Crystal	Space group	Theory	Modulus of rigidity [GPa]	Elastic modulus [GPa]	ν	ρ [g cm⁻³]	Bulk modulus [GPa]	Elastic anisotropy (universal index)	experiment
Zr2Pt3CuSi4	P-4m2	DFT (r2SCAN)	79.1	208	0.31	9.95	185	0.12	-
alpha-ZrSi	Pnma	DFT (r2SCAN)	99.2	244	0.23	5.61	149	0.33	density = 5.56 g/cm³ (B27 orthorhombic)